Simulation summary

crystal & space group & functional & bulk elastic modulus [GPa] \\
\hline
Pt$_{2}$Pd$_{3}$Zn$_{2}$ & C2/m & MACE-MPA-0 (machine-learned potential) & 162 \\
RbCdSbBr5Cl & P1 & PET-OMat-S (machine-learned potential) & 11 \\